InScTe$_{3}$ in Cmc2$_{1}$, calculated at 300 K by r²SCAN+rVV10 -> lattice thermal conductivity (a) 4.1 W/(m K), lattice thermal conductivity (b) 0.64 W/(m K), lattice thermal conductivity (c) 2.9 W/(m K)